{"formula": "single Ti adatom on C49 TiSi2(001) with mixed Si/Ti termination", "case": "unreconstructed", "xc": "RPBE", "remark": "the same calculation in r2SCAN missed its lab check on pure metals' adatoms; its lowest form is Ti on Si's site plus Si adatom; a lower path may exist; uses lower magnetic states in which it wasn't relaxed; this ideal face wouldn't be stable in equilibrium", "hopping barrier across [100] [eV]": 2.60, "activation energy for diffusion perpendicular to [100] (formation + migration), stoichiometric crystal at 300 °C [eV]": 4.06, "energy of the saddle point for diffusion perpendicular to [100] with respect to the unreconstructed defect [eV]": 2.07}
{"formula": "A-type lanthana", "case": "pair made of a La monovacancy and a substitutional N impurity at the O site, charge +1, spin 1/2, on the O site with 4 La at a mean 2.39 Å, about C1 symmetry, nucleus: N with 2 O at 1.36 to 1.37 Å and 3 La at 2.96 to 3.26 Å, part of the defect and with the most spin", "xc": "r2SCAN on HSE06 geometries", "remark": "in a test radical the isotropic part was over 25% off the all-electron value", "¹⁴N Fermi contact hyperfine constant [MHz]": 58.0, "nitrogen-14 anisotropic hyperfine parameter (A∥ − a)/2 [MHz]": 39.6}
{"formula": "cadmium telluride", "sg": "F-43m, no. 216", "case": "tensile loading in the [100] direction, uniaxial stress state", "xc": "HSE06 on r2SCAN geometries", "remark": "the same calculation in r2SCAN missed its lab check; a rough estimate, from a coarse k-mesh; in r2SCAN an instability sets in before the peak", "ideal tensile strength estimated at the r2SCAN peak strain [GPa]": 14.4}
{"formula": "gas-phase dissociation Nb(NEt2)2⁻ → Nb(NEt2)⁻ + NEt2", "xc": "ωB97M-V//ωB97X-D3(BJ)", "remark": "not checked against measurements", "dissociation energy at 0 K [eV]": 3.38}
{"formula": "Ge–Si bond oxidation in Ge(GeH3)2(OH)-SiH3 (SiGe cluster model) by aqueous H2O2", "case": "3 extra explicit H2O, [etchant] = 1 M, multistep oxidation pathway", "xc": "r2SCAN-D4/SMD//B3LYP-D4", "remark": "this method missed its lab check; ωB97M-V's barriers for Ge and SiGe are far above those from measured etch rates", "overall free-energy barrier ΔG‡ (25 °C, largest climb from the reactants or any earlier minimum) [kJ/mol]": 65.8, "log10 of the Eyring rate constant per bond (s⁻¹) at 25 °C and 1 M etchant": 1.3}
{"formula": "reaction Mo(C2H5)Cp2Cl* → Mo(C2H4)Cp2Cl* + H* on Mo(110)", "xc": "rev-vdW-DF2", "remark": "this method puts whole depositions too far uphill", "energy of reaction with all species adsorbed separately [eV]": -1.12}
{"formula": "clean ruthenium (0001) surface", "case": "reaction MoO2Cl2 → MoO2Cl2* (between the inhibitors) at a full inhibitor layer of trimethoxy(propyl)silane (bound by Si(nPr)(OMe)3 → SiC6H15O3* + ½ H2; 1.9 per nm²), simulation cell cross-section 1.57 nm²", "xc": "r2SCAN+rVV10", "remark": "not checked against measurements; the adsorbed precursor is ionized, so this holds only at about one per cell; the inhibitors move aside, over an unknown barrier; the top may be a constrained point on the way into the layer", "energy barrier with respect to the adsorbed state [eV]": 0.41}
{"formula": "non-crystalline In-Zn oxide of metal composition In:Zn = 1:5", "case": "Zn atom (bonded to 4 O; 3.55 Å from the defect) at interstitial H (charge +1; as a hydroxyl; nearest metals Zn at 2.4 Å, Zn at 2.4 Å, Zn at 2.4 Å, Zn at 2.5 Å and Zn at 2.5 Å)", "xc": "r2SCAN", "remark": "not checked against measurements; a learned potential made the glass; without the cell's charged background, about 0.2 eV higher per unit of positive charge; with the core hole its sign may differ", "initial-state Zn 1s core-level binding energy shift relative to the Zn average in the defect-free film [eV]": 0.02, "defect-induced initial-state shift in the Zn 1s binding energy of the same atom [eV]": -0.03}
{"formula": "alpha-aluminum oxide", "sg": "R-3c, no. 167", "case": "Ge diffusing interstitially, path: the lowest for long-range travel within one plane, charge 0", "xc": "HSE06", "remark": "not checked against measurements", "lowest eigenvalue of the saddle-point elastic dipole tensor relative to the orientation-averaged ground state (positive for lattice expansion) [eV]": -7.1, "ΔP_2 (ΔP_1 ≤ ΔP_2 ≤ ΔP_3), principal values of the saddle-point elastic dipole minus the orientation-averaged ground-state dipole, positive = expansive [eV]": 9.3, "maximum eigenvalue of the elastic dipole difference P_saddle − ⟨P_gs⟩, with ⟨ ⟩ the average over orientations (positive = expansive) [eV]": 26.0}
{"formula": "Ir–Bi pair (neutral atoms, isolated)", "case": "lowest potential curve found, separated-atom asymptote set to zero", "xc": "scalar-relativistic PBE0", "remark": "not checked against measurements", "interatomic potential at 0.45 Å [eV]": 8278.8, "interatomic potential at 0.5 Å [eV]": 5759.4, "interatomic potential at 0.6 Å [eV]": 3027.0, "interatomic potential at 0.7 Å [eV]": 1709.6, "interatomic potential at 0.8 Å [eV]": 1007.0, "interatomic potential at 0.9 Å [eV]": 614.3}
{"formula": "the gas-phase dissociation ZnMe(OCH2CF3)⁺ → ZnMe + OCH2CF3⁺ (rearranged)", "xc": "ωB97M-V//ωB97X-D3(BJ)", "remark": "not checked against measurements", "dissociation energy at 0 K [eV]": 2.13}
{"formula": "gas-phase reaction AlH(CH3)2 + N2H4 → Al(NH2NH)(CH3)2 + H2", "xc": "transition-state theory with Eckart tunneling on CCSD(T)//ωB97X-D3(BJ)", "remark": "the same calculation in ωB97M-V missed its lab check on rates", "log10(k_∞/cm³ molecule⁻¹ s⁻¹) at 100 °C": -15.1, "log10(k_∞/cm³ molecule⁻¹ s⁻¹) at 200 °C": -14.9, "log10(k_∞/cm³ molecule⁻¹ s⁻¹) at 300 °C": -14.7, "log10(k_∞/cm³ molecule⁻¹ s⁻¹) at 400 °C": -14.5}